Calculated properties

| Compound | Symmetry | Theory | Energy relative to the P21/c order [meV/atom] |
|---|---|---|---|
| monoclinic ordered Sn0.5Ge0.5Se | P21/m | rev-vdW-DF2 | 8.905 |